DFT results

crystal  space group  case  method  remark  result
ZrO<sub>2</sub> (polar orthorhombic Pca2₁) doped with Ca on 3.12% of the cation sublattice and charge-balanced by vacancies on 1.56% of O sites  -  (111) film at -2% biaxial strain, one quasi-random Zr31CaO63 cell, uniform polarization reversal with the polar and spacer layers swapping roles  DFT (PBEsol)  not checked against measurements  switching barrier 37.7 meV per formula unit; energy of the reversed state relative to the start, with the dopants left in place 27.9 meV per formula unit; spontaneous polarization (half the charge switched along c) 51.9 μC/cm²
acid dissociation C<sub>6</sub>H<sub>16</sub>NO<sub>3</sub>⁺ ⇌ C<sub>6</sub>H<sub>15</sub>NO<sub>3</sub> + H⁺ in water  -  ligand, in any protonation state: triethanolamine  ωB97M-V/SMD//B3LYP-D4 with 12 explicit outer waters  the method's mean absolute error on like measurements is 1.1 log units  pKa at 25 °C 10.2; standard Gibbs energy of reaction at 25 °C 58.2 kJ/mol
P-site-doped InP (F-43m) with 3.1×10²⁰ Si atoms per cm³ (1.56% of that sublattice)  -  periodic array of neutral dopants, at the undoped r2SCAN+rVV10 lattice, no spin-orbit coupling  r2SCAN meta-GGA  the same calculation in HSE06 missed its lab check  calculated change in the band gap (undoped host with as many holes in jellium) 0.006 eV; rise of the absorption edge (undoped host with as many holes in jellium) 0.219 eV; optical effective mass (undoped host with as many holes in jellium) 0.497 m_e; unscreened plasma energy (undoped host with as many holes in jellium) 0.922 eV
Si(110) surface with its remaining dangling bonds terminated by H  -  reaction SiCl4(g) → SiCl3* + Cl* (dissociative adsorption) at two bonded surface atoms (bare Si and bare Si), 1.25 nm² cell  HSE06-D3(BJ)//r2SCAN+rVV10 with a CCSD(T) cluster correction  not checked against measurements  adsorption energy before reaction (negative if bound) -0.43 eV; reaction energy (from the separated reactants to the product) -2.35 eV
gas-phase dissociative electron attachment e⁻ + Mo(MeCp)(CO) → Mo(CO)⁻ + MeCp  -  -  r2SCAN-D4//ωB97X-D3(BJ)  not checked against measurements; a ground state's spin is unsure  thermochemical threshold energy at 0 K 3.03 eV
hydroxyl-covered monoclinic ZrO<sub>2</sub>(-111) with a bridging OH density of 4.5 × 10¹⁴ cm⁻²  -  surface Zr atom (bonded to 6 O, and to N of the adsorbate; 1.3 Å below the adsorbate-free surface's top heavy atom) beside intact adsorbed SiMe2(NMe2)2, coverage 0.75 per nm²  HSE06 ΔSCF on r2SCAN+rVV10 geometries  its lab check passed, but had no case like this; its calibration, in a metal, may not carry over; a bond of the surface opens; less sure for a transition metal in a compound  core-level Zr 3d5/2 binding energy (from the vacuum level of the adsorbate-free surface, calibrated to one measured line) 186.36 eV
the gas-phase dissociative ionization e⁻ + SiF3(dmp) → SiF2(dmp) + F⁺ + 2 e⁻  -  dmp: 3-dimethylaminopropyl  B2GP-PLYP-D3(BJ)//ωB97X-D3(BJ)  not checked against measurements  thermochemical threshold energy at 0 K 24.17 eV
o-HfO<sub>2</sub> (Pca21) with Ce on 12.5% of cation sites in a clustered arrangement  -  stress-free, Hf28Ce4O64 cell, single domain, axis 1 the long one and 3 along the polarization as counted from fluorite  r2SCAN meta-GGA  not checked against measurements  piezoelectric constant d33 -2.0 pm/V; piezoelectric constant d31 -3.9 pm/V; piezoelectric constant d32 -1.6 pm/V; piezoelectric constant d15 -2.9 pm/V; piezoelectric constant d24 6.7 pm/V; piezoelectric constant d33,f of a clamped film (along c) -3.62 pm/V
a C dangling bond (backed by three Si) near the interface of Al2O3 on 4H-SiC(0001)  -  1.0 Å into the 4H-SiC from interface 2, the C face, (000-1), of 4H-SiC against Al2O3  HSE06 hybrid DFT  one site in one model; this method failed its lab check  transition level above valence band of 4H-SiC (0/-1) 1.39 eV; transition level below conduction band of 4H-SiC (0/-1) 1.74 eV; transition level above valence band of amorphous Al2O3 (0/-1) 3.86 eV; transition level below conduction band of amorphous Al2O3 (0/-1) 1.58 eV
gas-phase dissociative electron attachment e⁻ + InMe2(CF3) → InMe2 + CF3⁻  -  -  r2SCAN-D4//ωB97X-D3(BJ)  not checked against measurements  thermochemical threshold energy at 0 K 1.03 eV
amorphous SiO2 with 4.1 F per nm²  -  etch step (*O)SiF3 + HF(g) + NH3(g) → *OH + NH3(g) + SiF4(g) (HF breaking the last Si-O back bond, with NH3 as the proton's relay; once the site has reacted with 1 HF), at the Si that starts bonded to F at 1.56, F at 1.57, F at 1.57 and O at 1.61 Å, whose 1.61 Å bond breaks, 1.45 nm² cell  HSE06-D3(BJ)//r2SCAN+rVV10 with a CCSD(T) cluster correction  r2SCAN+rVV10 missed its lab check on barriers; a barrierless path may exist; a higher saddle may lie on the way; one patch of a glass that a learned potential made; one site of one small amorphous model; the saddle covers only a later part of the step; the surface is metastable, as it has a lower form  transition-state energy (relative to the separated reactants) -0.95 eV
the aqueous cleavage of the Ga-O bond of GaF2(H2O)-OGa(OH)2(H2O) (a cluster model of Ga2O3) by OH⁻  -  3 further explicit waters, etchant at 1 mol/L, hydrolysis  B3LYP-D4/C-PCM  this method missed its lab check; the metal has fewer neighbors than in many solids, so may react far more easily than its film; the metal may hold too few waters; ωB97M-V's barriers on metals are below measured ones; forms with a further bridge, which can be much lower, were left out  Gibbs energy rise at 25 °C (between the two points that set ωB97M-V's barrier) 24.6 kJ/mol
gaseous W(PF3)  -  name: (trifluorophosphine)tungsten  r2SCAN-D4//ωB97X-D3(BJ)  the triplet is spin-contaminated, so the true gap may differ much; a ground state's spin is unsure  electronic energy of the triplet relative to the quintet 0.40 eV
CH<sub>2</sub>N* → HCN* + H* on Ni(111)  -  -  RPBE//rev-vdW-DF2  not checked against measurements  reaction energy (each species adsorbed separately) 0.04 eV
aqueous [Si(C6H4NO2)(OH)3]  -  trigonal bipyramidal, singlet, ligand bound by 1 carboxyl O and 1 ring N; ligand, in any protonation state: picolinate  B3LYP-D4/C-PCM with no outer waters  -  O-H bond length of the most positive H 0.969 Å; zero-point energy 364.2 kJ/mol; coordination number of Si 5
gas-phase oxygen transfer MoCp2 + N2O → MoOCp2 + N2  -  -  ωB97X-D3(BJ)  spin-contaminated  activation entropy at 298 K and 1 bar (from separated reactants, singlet path) -181.1 J/(mol K); zero-point contribution to the activation enthalpy (from separated reactants, singlet path) 4.3 kJ/mol
bare Mo(110)  -  C atom (bonded to 3 H and O) of intact adsorbed SiMe3(OMe), coverage 0.89 per nm²  r2SCAN+rVV10  -  shortest bond length C-H 1.09 Å; longest bond length C-H 1.11 Å; bond length C-O 1.44 Å; height above the adsorbate-free surface's top heavy atom 2.9 Å
amorphous Al2O3 with 7.2 OH per nm²  -  inhibitor layer of CF3C2H4SH (bound by CF3C2H4SH + OH* → C3H4SF3* + H2O), 1.11 nm² cell  rev-vdW-DF2//r2SCAN+rVV10  r2SCAN+rVV10 missed its lab check on layers' densities and losses; one patch of a glass that a learned potential made; the slab has a lower form  reaction energy per added molecule (from 0 to 0.9 per nm²) -0.05 eV; reaction energy per added molecule (from 0.9 to 1.8 per nm²) -0.09 eV
gas-phase dissociation ZrCl3(OtBu) → ZrCl2(OtBu) + Cl  -  -  PBE0-D3(BJ)//ωB97X-D3(BJ)  not checked against measurements  bond dissociation energy at 0 K 4.99 eV
Al–N(CH<sub>3</sub>)<sub>3</sub> bond cleavage, Al(N(CH<sub>3</sub>)<sub>3</sub>)* → Al* + N(CH<sub>3</sub>)<sub>3</sub>*, on Al/Ir-terminated IrAl (110)  -  -  rev-vdW-DF2  this method missed its lab check  activation barrier from the adsorbed reactant 1.15 eV
a (110) superlattice of rutile TiO2 and SiO2  -  2 and 1 cation planes in turn, stress-free, space group Cmmm, the ideal rutile cell's axes a ≤ b, single domain at 0 K and fixed strain  DFT (PBEsol)  the same calculation in r2SCAN+rVV10 missed its lab check; functionals give different space groups; undoped rutile TiO2 comes out much too soft  permittivity between fields of ±1 MV/cm (normal to the layers) 36.6; polarization induced by 1 MV/cm (normal to the layers) 3.15 μC/cm²; energy density stored at 1 MV/cm (normal to the layers) 1.58 J/cm³
aqueous half-reaction [VO2Cl2]⁻ + H2O + e⁻ ⇌ [VOCl2(OH)2]²⁻  -  -  r2SCAN-D4/SMD//B3LYP-D4 with no outer waters and a literature proton hydration energy  the same calculation in ωB97M-V/SMD missed its lab check; the method's mean absolute error on like measurements is 0.26 V  standard reduction potential vs SHE -0.40 V
Ru/o-Hf<sub>0.5</sub>Zr<sub>0.5</sub>O<sub>2</sub>/Ru stack in short circuit ((111)-oriented Pca2_1 film, (0001)-oriented metal)  -  6 cation planes thick, ordered alloy, hcp Ru strained to fit the film, abrupt single-domain model, polarization counted from cubic fluorite, with 1 O removed for each outermost cation at its top interface  PBEsol on r2SCAN+rVV10 geometries  not checked against measurements  difference between the polarities in the two interfaces' mean electron barrier (polarized up minus down) -0.16 eV; energy difference between the polarities (polarized up minus down) 0.24 J/m²
rhombohedral lanthanum aluminate  No. 167  copper diffusing interstitially, path: the lowest for long-range travel, charge +2  HSE06 hybrid DFT  rough, as the host's stress is far from linear; the supercell may bias an open shell's anisotropy; depends on the cell's size; not checked against measurements  lowest principal value of the saddle's elastic dipole less the ground state's orientation average (positive if it expands the crystal) -9.8 eV; middle principal value of the saddle's elastic dipole less the ground state's orientation average (positive if it expands the crystal) -6.2 eV; highest principal value of the saddle's elastic dipole less the ground state's orientation average (positive if it expands the crystal) 31.8 eV
a Si vacancy near the interface of SiO2 on 4H-SiC(11-20)  -  5.3 Å into the 4H-SiC from interface 2, at a site bonded to 4 C  HSE06 hybrid DFT  one site in one model; this method missed its lab check  vertical level above valence band of 4H-SiC (charge -1 to -2) 2.77 eV; relaxation energy after the vertical transition (charge -1 to -2) 0.38 eV; vertical level above valence band of 4H-SiC (charge -2 to -1) 2.03 eV; relaxation energy after the vertical transition (charge -2 to -1) 0.35 eV; mass-weighted displacement ΔQ between the charge states (-1/-2) 1.0 amu^½ Å
bixbyite In2O3  Ia-3  Te on O's site, charge +2, atom: In with 4 O at 2.05 to 2.17 Å and 1 Te at 2.60 Å, 2.6 Å from the defect  PBEsol ΔSCF on r2SCAN geometries  such values missed their lab check, which had only other elements  core-level In 3d binding-energy shift (relative to the same site in the perfect crystal) 0.96 eV; core-level In 3d binding-energy shift (relative to the mean over In's sites in the perfect crystal) 0.97 eV
zinc-blende boron phosphide  No. 216  yttrium-for-boron substitution (YB), neutral, Y relaxed off the site, 1e20 defects/cm³  PBEsol (partly with r2SCAN force constants) + T-matrix and Boltzmann transport  the same calculation in r2SCAN missed its lab check; may not be converged in the phonon mesh; from a small supercell, whose images affect the defect strongly  lattice thermal conductivity at 200 K 153 W/(m K); lattice thermal conductivity at 400 K 88.2 W/(m K); lattice thermal conductivity at 600 K 68.4 W/(m K)
gas-phase dissociative ionization e⁻ + AlCl2(OPh) → AlCl2⁺ + OPh + 2 e⁻  -  -  PBE0-D3(BJ)//ωB97X-D3(BJ)  not checked against measurements  thermochemical threshold energy at 0 K 11.81 eV
clean Ru(0001)  -  band of the rock of CH3 bonded to N (mixed with the antisymmetric deformation of CH3 bonded to N; the highest in wavenumber of 4 such; 4 modes per cell) at the reacting site after the step Hf(NMe2)4 → Hf(NMe2)3* + NMe2*, 1.0 nm² cell  r2SCAN+rVV10  such values missed their lab check in r2SCAN+rVV10; the product may have lower forms  harmonic wavenumber of the band's lowest mode 1201 cm-1; harmonic wavenumber of the band's highest mode 1269 cm-1
gas-phase reaction MoO2Br2 + Si(NH2)4 → MoO2(NHSi(NH2)3)Br + HBr  -  second reactant: a molecular model of an amino group; surface modeled: silicon nitride  transition-state theory with Eckart tunneling on r2SCAN-D4//ωB97X-D3(BJ)  not checked against measurements; the pair has a much lower bound form, so the molecule may stay on the site instead; another of the model's groups binds in the highest saddle, which may lie too low  log10 of the rate constant in cm³ molecule⁻¹ s⁻¹ (100 °C, high-pressure limit) -14.3; log10 of the rate constant in cm³ molecule⁻¹ s⁻¹ (200 °C, high-pressure limit) -14.6; log10 of the rate constant in cm³ molecule⁻¹ s⁻¹ (300 °C, high-pressure limit) -14.8; log10 of the rate constant in cm³ molecule⁻¹ s⁻¹ (400 °C, high-pressure limit) -15.0
sinoite (disilicon dinitride oxide)  -  zinc-for-silicon substitution (ZnSi), charge +1, spin 3/2, about C1 symmetry, nucleus: Si with 1 O at 1.61 Å and 3 N at 1.70 to 1.74 Å, 1.74 Å from the atom with the most spin, mean of 3 alike  PBEsol on HSE06 geometries  not fully relaxed  net spin on the atom (in its Voronoi cell) 0.000 electrons
gaseous Li(Me-amd)  -  name: (N,N'-dimethylacetamidinato)lithium  binary-encounter-Bethe (BEB) theory on Hartree-Fock orbitals with an ωB97M-V threshold  not checked against measurements  total electron-impact ionization cross section at 8 eV 0.332 Å²; total electron-impact ionization cross section at 10 eV 0.864 Å²; total electron-impact ionization cross section at 12 eV 1.64 Å²; total electron-impact ionization cross section at 15 eV 3.17 Å²; total electron-impact ionization cross section at 20 eV 6.68 Å²; total electron-impact ionization cross section at 30 eV 11.7 Å²